Relaxed structures from a DFT study of Si on As's site at the Ga core of the Frank partial of vacancy type in GaAs (F-43m)

They can include metastable forms and reference structures, such as a clean host or a free molecule. Learned potentials proposed many of the starting structures, and made any amorphous part.

The defect in the dipole's cell (As307Ga308Si, charge +1), relaxed in r2SCAN:
616
Lattice="21.3215 -21.2769 -1.8854 20.0624 21.2769 1.9412 0 0 16.0337" pbc="T T T"
As 23.964 -11.883 0.049
Ga 26.282 -11.053 0.025
As 26.281 -8.598 0.029
Ga 28.526 -7.63 -0.005
As 33.059 -7.432 0.036
Ga 7.867 -6.64 0.043
As 28.479 -5.226 0.024
Ga 24.013 -4.547 0.045
As 7.918 -4.171 0.032
Ga 30.513 -3.883 0.031
Ga 10.281 -3.617 -0.032
Ga 3.355 -2.958 0.03
As 24.149 -2.113 0.039
As 3.499 -0.473 0.042
As 37.712 -0.353 0.049
As 19.106 -18.343 0.091
Ga 21.494 -17.583 0.093
As 21.581 -15.121 0.072
Ga 23.938 -14.345 0.059
Ga 16.945 -14.104 0.077
As 16.999 -11.638 0.07
Ga 19.345 -10.952 0.065
Ga 12.432 -10.402 0.078
As 19.377 -8.501 0.063
As 12.447 -7.947 0.09
Ga 21.7 -7.758 0.052
Ga 14.817 -7.389 0.06
Ga 35.271 -6.246 0.053
As 21.71 -5.311 0.053
As 14.851 -4.957 0.062
Ga 17.197 -4.325 0.068
As 35.273 -3.724 0.052
Ga 37.639 -2.847 0.056
As 17.259 -1.906 0.092
Ga 19.576 -1.171 0.072
Ga 26.427 -1.211 0.066
Ga 12.708 -0.593 0.096
Ga 29.417 -1.674 0.167
Ga 14.958 2.124 0.218
As 12.604 1.739 0.872
Ga 9.469 7.564 1.786
As 7.358 6.179 1.938
As 14.089 7.667 1.924
As 9.528 10.026 1.875
As 16.305 11.032 1.949
Ga 11.672 11.34 1.914
Ga 27.458 -14.297 2.034
As 27.469 -11.795 2.039
Ga 29.679 -10.63 2.014
As 29.739 -8.164 2.029
Ga 25.137 -7.794 2.038
Ga 31.855 -6.784 2.039
As 25.137 -5.353 2.042
Ga 27.368 -4.379 2.021
As 31.853 -4.227 2.038
As 4.507 -3.836 2.032
Ga 6.896 -3.167 2.034
Ga 34.053 -2.909 2.046
Si 27.711 -2.023 2.03
Ga 23.032 -1.255 2.046
As 7.176 -0.654 2.023
As 34.067 -0.294 2.04
Ga 4.815 0.315 2.021
Ga 31.863 0.99 2.03
As 23.007 1.175 2.043
Ga 25.313 1.958 2.029
As 4.97 2.816 2.01
As 32.155 3.473 2.021
Ga 7.377 3.602 2.018
Ga 34.541 4.029 2.024
As 25.307 4.365 2.02
As 18.54 4.527 2.043
Ga 27.654 4.924 2.018
Ga 20.829 5.305 2.024
As 34.65 6.516 2.013
As 27.729 7.359 2.003
As 20.847 7.744 1.991
Ga 30.108 7.865 2.007
Ga 23.161 8.482 1.994
Ga 16.337 8.591 1.962
As 30.126 10.323 1.999
As 23.188 10.925 1.981
Ga 25.529 11.604 1.987
Ga 18.613 11.869 1.963
As 25.564 14.051 1.977
As 18.636 14.325 1.955
Ga 20.978 15.105 1.965
As 21.045 17.564 1.958
As 22.681 -18.409 2.102
Ga 17.938 -17.492 2.094
As 25.117 -15.152 2.067
As 18.06 -15.015 2.081
Ga 20.421 -14.284 2.078
As 20.473 -11.822 2.068
As 13.548 -11.335 2.071
Ga 22.808 -11.059 2.056
Ga 15.901 -10.717 2.074
As 22.83 -8.603 2.054
As 15.923 -8.265 2.075
As 8.961 -7.566 2.055
Ga 18.271 -7.623 2.068
Ga 11.311 -6.962 2.064
As 18.299 -5.185 2.073
As 11.328 -4.478 2.07
Ga 20.614 -4.453 2.06
Ga 13.738 -4.113 2.067
As 20.715 -2.018 2.063
As 13.715 -1.718 2.076
Ga 16.093 -1.07 2.082
Ga 38.954 0.455 2.051
As 16.262 1.322 2.094
Ga 18.529 2.097 2.062
Ga 13.992 5.27 2.127
As 11.57 4.746 2.537
As 12.749 1.5 3.387
As 10.847 6.883 3.663
Ga 29.415 -1.672 3.895
Ga 12.89 8.287 3.906
As 12.886 10.727 3.923
As 15.144 14.259 3.943
As 17.501 17.601 3.948
As 19.971 20.876 3.948
Ga 26.27 -11.052 4.046
As 26.272 -8.595 4.048
As 12.45 -7.936 4.045
Ga 28.501 -7.595 4.036
As 33.065 -7.444 4.036
As 28.464 -5.202 4.031
Ga 24.017 -4.549 4.044
Ga 30.51 -3.878 4.041
As 35.273 -3.725 4.046
Ga 3.355 -2.961 4.028
Ga 26.43 -1.216 4.001
As 3.504 -0.478 4
Ga 1.165 0.395 3.996
As 30.544 0.46 4.044
Ga 35.364 0.52 4.036
As 26.411 1.165 4.049
Ga 21.871 2.018 4.044
Ga 15.044 2.119 4.029
As 8.557 2.611 4.046
As 35.618 3.048 4.033
Ga 3.75 3.647 3.996
As 28.746 4.114 4.039
As 21.92 4.452 4.035
Ga 31.131 4.481 4.037
Ga 24.225 5.195 4.04
Ga 17.434 5.352 4.045
As 31.214 6.939 4.017
Ga 33.578 7.482 4.02
As 24.274 7.625 4
As 17.438 7.785 3.986
Ga 26.615 8.274 3.986
Ga 19.736 8.589 3.997
As 26.644 10.709 3.986
As 19.749 11.037 3.974
Ga 29.019 11.251 4
Ga 15.13 11.782 3.952
Ga 22.076 11.798 3.982
As 22.12 14.254 3.972
Ga 24.475 14.968 3.982
Ga 17.467 15.133 3.956
Ga 19.873 18.4 3.957
As 19.108 -18.344 4.102
Ga 21.495 -17.587 4.107
As 21.579 -15.124 4.085
Ga 23.935 -14.349 4.075
Ga 16.944 -14.109 4.083
As 23.957 -11.886 4.063
As 17 -11.643 4.076
Ga 19.346 -10.953 4.073
Ga 12.439 -10.391 4.06
As 19.379 -8.502 4.071
Ga 21.702 -7.76 4.06
Ga 14.815 -7.37 4.085
Ga 7.86 -6.636 4.059
Ga 35.273 -6.248 4.054
As 21.714 -5.313 4.062
As 14.842 -4.932 4.094
Ga 17.194 -4.322 4.077
As 7.903 -4.163 4.064
Ga 37.638 -2.846 4.061
As 24.15 -2.114 4.053
As 17.259 -1.903 4.068
Ga 19.577 -1.165 4.054
Ga 12.715 -0.786 4.135
As 37.711 -0.352 4.053
Ga 8.251 0.109 4.148
As 19.571 1.266 4.091
As 15.171 4.514 4.088
Ga 10.271 -3.641 4.177
Ga 11.029 3.091 4.251
As 10.358 -1.223 4.816
Ga 28.631 1.82 4.797
Ga 9.556 7.321 5.787
As 9.594 9.874 5.83
As 7.347 6.142 5.901
As 13.992 7.537 5.939
Ga 11.672 11.318 5.922
Ga 27.492 -14.319 6.048
As 27.486 -11.813 6.036
Ga 29.712 -10.679 5.958
As 29.767 -8.2 6.005
Ga 31.867 -6.777 6.031
Ga 27.394 -4.39 6.045
As 31.865 -4.234 6.036
As 4.47 -3.851 6.042
Ga 22.996 -1.261 6.047
As 34.132 -0.329 6.05
Ga 4.668 0.335 6.03
Ga 31.937 0.866 6.044
As 22.953 1.165 6.048
Ga 25.228 1.918 6.038
As 4.953 2.817 6
As 32.153 3.408 6.029
Ga 7.377 3.595 6.018
Ga 34.526 4.02 6.035
As 25.346 4.347 6.027
Ga 27.678 5.056 6.022
Ga 20.812 5.294 6.04
As 34.649 6.508 6.027
As 27.715 7.455 6.01
As 20.859 7.736 5.997
Ga 30.111 7.884 6.015
Ga 16.25 8.523 5.98
Ga 23.17 8.484 6.001
As 30.133 10.337 6.007
As 23.189 10.924 5.988
As 16.281 10.986 5.961
Ga 25.534 11.585 5.995
Ga 18.592 11.847 5.974
As 25.563 14.038 5.99
As 18.626 14.309 5.963
Ga 20.97 15.097 5.971
As 21.043 17.559 5.962
As 22.692 -18.408 6.115
Ga 17.937 -17.49 6.102
As 25.135 -15.153 6.075
As 18.059 -15.012 6.091
Ga 20.419 -14.281 6.086
As 20.474 -11.817 6.078
As 13.537 -11.315 6.078
Ga 22.808 -11.05 6.067
Ga 15.898 -10.73 6.08
As 22.834 -8.592 6.065
As 15.924 -8.285 6.077
Ga 25.14 -7.774 6.052
As 8.974 -7.573 6.061
Ga 18.268 -7.629 6.076
Ga 11.36 -7.091 6.077
As 25.14 -5.323 6.056
As 18.292 -5.193 6.078
As 11.414 -4.663 6.084
Ga 20.606 -4.461 6.065
Ga 13.749 -4.009 6.101
Ga 6.838 -3.168 6.065
Ga 34.07 -2.933 6.051
As 20.679 -2.028 6.065
As 27.748 -1.96 6.056
As 13.864 -1.565 6.143
Ga 16.214 -1.028 6.087
As 6.927 -0.639 6.084
Ga 38.962 0.453 6.059
As 16.062 1.375 6.135
Ga 18.395 2.112 6.078
As 18.511 4.538 6.069
Ga 13.895 5.084 6.073
As 12.11 3.438 6.384
As 10.389 -1.188 7.343
Ga 28.625 1.827 7.27
As 10.704 6.862 7.843
Ga 12.822 8.209 7.935
As 12.868 10.679 7.931
As 15.137 14.252 7.948
Ga 26.285 -11.049 8.045
As 26.287 -8.591 8.049
Ga 28.531 -7.623 8.024
As 33.062 -7.436 8.041
As 28.507 -5.214 8.037
As 7.918 -4.171 8.049
Ga 10.281 -3.617 7.985
Ga 3.354 -2.958 8.047
Ga 29.522 -1.699 8.029
Ga 26.366 -1.219 8.05
Ga 8.337 0.204 7.964
Ga 1.163 0.396 8.035
As 30.537 0.487 8.041
As 26.408 1.159 8.031
As 8.588 2.818 8.046
As 35.618 3.046 8.04
Ga 3.77 3.647 8.005
As 28.74 4.121 8.013
As 21.926 4.45 8.039
Ga 31.128 4.479 8.018
Ga 24.229 5.195 8.014
As 31.213 6.938 8.018
Ga 33.573 7.495 8.025
As 24.271 7.624 8.012
As 17.447 7.784 7.981
Ga 26.613 8.272 8.031
Ga 19.742 8.586 7.991
As 26.641 10.705 8.011
As 19.748 11.033 7.98
Ga 29.013 11.248 8.01
Ga 15.109 11.767 7.955
Ga 22.074 11.794 7.989
As 22.111 14.248 7.98
Ga 24.461 14.957 7.987
Ga 17.462 15.131 7.962
As 17.503 17.602 7.954
Ga 19.879 18.403 7.964
As 19.995 20.879 7.956
As 19.107 -18.343 8.108
Ga 21.494 -17.582 8.11
As 21.582 -15.12 8.089
Ga 23.939 -14.343 8.076
Ga 16.945 -14.103 8.094
As 23.966 -11.88 8.066
As 16.999 -11.638 8.088
Ga 19.345 -10.952 8.082
Ga 12.431 -10.403 8.095
As 19.376 -8.502 8.08
As 12.447 -7.947 8.107
Ga 21.697 -7.76 8.07
Ga 14.816 -7.39 8.076
Ga 7.867 -6.64 8.06
Ga 35.273 -6.25 8.065
As 21.704 -5.314 8.071
As 14.85 -4.958 8.078
Ga 24.004 -4.551 8.06
Ga 17.195 -4.326 8.084
Ga 30.549 -3.883 8.057
As 35.276 -3.727 8.063
Ga 37.639 -2.848 8.07
As 24.109 -2.116 8.056
As 17.257 -1.907 8.106
Ga 19.573 -1.17 8.082
Ga 12.71 -0.594 8.113
As 3.499 -0.473 8.059
As 37.713 -0.354 8.065
Ga 35.367 0.518 8.063
As 19.573 1.26 8.053
Ga 21.87 2.016 8.053
As 15.112 4.53 8.117
Ga 17.39 5.354 8.079
Ga 14.959 2.124 8.235
Ga 10.729 4.352 8.161
As 12.605 1.738 8.889
Ga 9.47 7.562 9.804
As 14.088 7.669 9.94
As 9.531 10.022 9.892
Ga 11.674 11.341 9.924
Ga 29.683 -10.631 10.03
As 29.758 -8.166 10.045
Ga 27.399 -4.397 10.041
As 4.506 -3.836 10.049
As 27.731 -1.966 10.047
As 7.176 -0.654 10.04
Ga 4.815 0.315 10.038
Ga 31.878 0.988 10.048
Ga 25.302 1.955 10.045
As 4.97 2.815 10.027
As 32.157 3.471 10.038
Ga 7.377 3.602 10.035
Ga 34.541 4.03 10.041
As 25.305 4.362 10.037
Ga 27.65 4.927 10.035
Ga 20.828 5.305 10.041
As 7.359 6.178 9.955
As 34.651 6.517 10.03
As 27.727 7.36 10.02
As 20.846 7.744 10.009
Ga 30.106 7.864 10.024
Ga 23.16 8.483 10.011
Ga 16.337 8.591 9.979
As 30.125 10.321 10.016
As 23.188 10.926 9.998
As 16.304 11.033 9.965
Ga 25.529 11.603 10.004
Ga 18.612 11.869 9.98
As 25.564 14.051 9.994
As 18.634 14.325 9.971
Ga 20.976 15.105 9.982
As 21.044 17.564 9.975
As 22.681 -18.409 10.119
Ga 17.939 -17.491 10.111
As 25.118 -15.152 10.084
As 18.062 -15.013 10.098
Ga 20.423 -14.281 10.095
Ga 27.459 -14.297 10.051
As 20.477 -11.818 10.085
As 27.472 -11.794 10.056
As 13.547 -11.336 10.088
Ga 22.812 -11.052 10.073
Ga 15.899 -10.717 10.091
As 22.837 -8.593 10.07
As 15.922 -8.267 10.092
Ga 25.145 -7.778 10.055
As 8.961 -7.566 10.072
Ga 18.268 -7.624 10.085
Ga 11.311 -6.961 10.081
Ga 31.884 -6.786 10.056
As 25.145 -5.326 10.059
As 18.294 -5.186 10.09
As 11.328 -4.477 10.087
Ga 20.607 -4.456 10.077
As 31.888 -4.265 10.055
Ga 13.738 -4.113 10.085
Ga 6.896 -3.167 10.051
Ga 34.061 -2.924 10.063
As 20.696 -2.02 10.08
As 13.717 -1.718 10.093
Ga 23.002 -1.247 10.064
Ga 16.095 -1.07 10.1
As 34.071 -0.303 10.057
Ga 38.954 0.455 10.068
As 22.996 1.179 10.06
As 16.261 1.323 10.112
Ga 18.528 2.097 10.079
As 18.54 4.527 10.061
Ga 13.992 5.271 10.143
As 11.571 4.745 10.553
As 12.75 1.5 11.404
As 10.849 6.881 11.68
Ga 12.889 8.289 11.923
As 12.884 10.73 11.939
Ga 28.507 -7.591 12.039
Ga 30.548 -3.882 12.05
Ga 3.355 -2.961 12.045
As 3.504 -0.478 12.017
Ga 1.165 0.395 12.013
Ga 15.044 2.12 12.047
As 35.618 3.048 12.049
Ga 3.75 3.648 12.013
As 31.213 6.936 12.034
Ga 33.576 7.48 12.037
As 24.273 7.625 12.016
As 17.437 7.785 12.003
Ga 26.614 8.275 12.004
Ga 19.736 8.589 12.014
As 26.644 10.709 12.003
As 19.747 11.037 11.991
Ga 29.018 11.251 12.016
Ga 15.129 11.782 11.968
Ga 22.075 11.799 11.999
As 15.143 14.258 11.959
As 22.119 14.255 11.989
Ga 24.474 14.968 11.999
Ga 17.465 15.133 11.972
As 17.5 17.601 11.965
Ga 19.871 18.4 11.974
As 19.971 20.876 11.965
As 19.108 -18.344 12.119
Ga 21.495 -17.586 12.124
As 21.58 -15.123 12.102
Ga 23.936 -14.347 12.091
Ga 16.944 -14.109 12.099
As 23.959 -11.883 12.08
As 16.999 -11.643 12.092
Ga 19.345 -10.954 12.089
Ga 26.272 -11.049 12.06
Ga 12.438 -10.391 12.077
As 26.278 -8.589 12.062
As 19.377 -8.503 12.087
As 12.449 -7.936 12.062
Ga 21.699 -7.762 12.076
Ga 14.814 -7.369 12.102
As 33.068 -7.449 12.064
Ga 7.86 -6.636 12.076
Ga 35.274 -6.252 12.075
As 21.708 -5.316 12.078
As 28.494 -5.193 12.052
As 14.841 -4.932 12.112
Ga 24.008 -4.554 12.064
Ga 17.192 -4.322 12.095
As 7.903 -4.163 12.08
As 35.276 -3.728 12.068
Ga 37.639 -2.847 12.08
As 24.11 -2.12 12.07
As 17.258 -1.903 12.088
Ga 29.52 -1.699 12.069
Ga 19.573 -1.164 12.078
Ga 26.367 -1.225 12.052
As 37.712 -0.352 12.07
As 30.539 0.485 12.055
Ga 35.366 0.52 12.052
As 26.408 1.153 12.058
As 19.568 1.266 12.109
Ga 21.867 2.019 12.066
As 8.557 2.61 12.062
As 28.74 4.115 12.057
As 15.17 4.516 12.104
As 21.918 4.453 12.053
Ga 31.127 4.477 12.055
Ga 24.223 5.196 12.056
Ga 17.434 5.352 12.063
Ga 10.271 -3.641 12.194
Ga 12.715 -0.786 12.153
Ga 8.251 0.108 12.165
Ga 11.029 3.09 12.268
As 10.359 -1.223 12.833
Ga 28.624 1.825 12.816
Ga 9.557 7.319 13.803
As 9.598 9.87 13.846
As 7.348 6.141 13.917
Ga 11.674 11.318 13.944
Ga 29.713 -10.68 13.97
As 29.767 -8.201 14.015
As 27.748 -1.963 14.049
Ga 4.668 0.335 14.047
Ga 25.228 1.918 14.049
As 4.954 2.817 14.016
As 32.153 3.407 14.048
Ga 7.377 3.594 14.034
As 25.346 4.346 14.041
Ga 27.677 5.056 14.04
As 34.648 6.508 14.043
As 13.99 7.539 13.957
As 27.714 7.455 14.028
As 20.858 7.736 14.015
Ga 30.11 7.884 14.031
Ga 16.25 8.524 13.998
Ga 23.17 8.483 14.018
As 30.133 10.337 14.024
As 23.189 10.924 14.005
As 16.279 10.987 13.979
Ga 25.534 11.585 14.012
Ga 18.591 11.847 13.991
As 25.563 14.038 14.006
As 18.624 14.309 13.98
Ga 20.969 15.097 13.989
As 21.042 17.559 13.979
As 22.692 -18.408 14.131
Ga 17.937 -17.49 14.119
As 25.135 -15.153 14.092
As 18.058 -15.012 14.107
Ga 20.418 -14.281 14.103
Ga 27.492 -14.319 14.063
As 20.474 -11.817 14.094
As 27.486 -11.813 14.051
As 13.537 -11.315 14.094
Ga 22.808 -11.05 14.084
Ga 15.898 -10.73 14.096
As 22.834 -8.592 14.08
As 15.924 -8.285 14.094
Ga 25.141 -7.774 14.066
As 8.974 -7.573 14.078
Ga 18.268 -7.628 14.092
Ga 11.36 -7.091 14.094
Ga 31.867 -6.779 14.061
As 25.141 -5.324 14.069
As 18.292 -5.193 14.096
As 11.413 -4.663 14.101
Ga 20.607 -4.461 14.083
Ga 27.395 -4.392 14.059
As 31.865 -4.235 14.07
Ga 13.749 -4.009 14.119
As 4.47 -3.851 14.058
Ga 6.838 -3.169 14.081
Ga 34.07 -2.933 14.073
As 20.679 -2.028 14.09
Ga 22.996 -1.261 14.079
Ga 16.214 -1.027 14.108
As 6.927 -0.639 14.101
As 34.132 -0.33 14.065
Ga 38.962 0.454 14.076
Ga 31.936 0.866 14.054
As 22.953 1.165 14.067
Ga 18.395 2.113 14.099
Ga 34.526 4.02 14.052
As 18.51 4.539 14.087
Ga 13.895 5.086 14.09
Ga 20.812 5.294 14.059
As 13.864 -1.565 14.161
As 16.061 1.376 14.153
As 12.11 3.439 14.4
Ga 28.63 1.822 15.289
As 10.388 -1.188 15.36
As 10.704 6.862 15.861
Ga 8.337 0.204 15.981
As 26.41 1.168 16.04
Ga 3.77 3.647 16.021
As 28.745 4.119 16.029
Ga 31.131 4.482 16.036
Ga 24.23 5.194 16.03
As 31.213 6.94 16.034
Ga 33.574 7.496 16.041
As 24.272 7.623 16.028
As 17.446 7.785 15.998
Ga 12.822 8.209 15.955
Ga 26.613 8.272 16.048
Ga 19.742 8.586 16.008
As 12.868 10.679 15.954
As 26.641 10.705 16.028
As 19.748 11.033 15.997
Ga 29.013 11.248 16.026
Ga 15.109 11.768 15.975
Ga 22.074 11.794 16.006
As 22.11 14.247 15.996
As 15.137 14.252 15.97
Ga 24.461 14.957 16.004
Ga 17.462 15.131 15.981
As 17.502 17.602 15.973
Ga 19.879 18.403 15.982
As 19.995 20.879 15.973
Ga 1.163 0.396 16.052
As 30.541 0.46 16.051
Ga 35.365 0.518 16.079
As 19.577 1.26 16.071
Ga 21.875 2.015 16.075
As 8.588 2.818 16.063
As 35.618 3.046 16.056
As 21.927 4.45 16.056
As 15.111 4.53 16.134
Ga 17.389 5.354 16.096
Ga 10.729 4.351 16.179
